First-principles data

1. (101)-oriented α-cristobalite SiO<sub>2</sub> with surface concentrations of 2.4 × 10¹⁴ OSi(CH3)3/cm² and 2.4 × 10¹⁴ OH/cm², C atom (bonded to 3 H and Ga; one of 3 alike) of intact adsorbed GaMe3, adsorbed at an areal density of 0.61/nm²: HSE06 ΔSCF on r2SCAN+rVV10 geometries (remark: its lab check passed, but had no case like this; one of several forms of this termination) carbon 1s ionisation energy referred to the adsorbate-free surface's vacuum level after calibration against a single measured line 288.09 eV